Calculated properties

baddeleyite-type hafnium oxide, S replacing O next to W replacing Hf; HSE06 (remark: some electrons of S_O–W_Hf(-4) may be the host's own; some electrons of W_Hf(-3) may be the host's own; a level of S_O–W_Hf may be missing); binding energy (positive if they attract) (S_O(-1) + W_Hf(-3) → S_O–W_Hf(-4)) 1.47 eV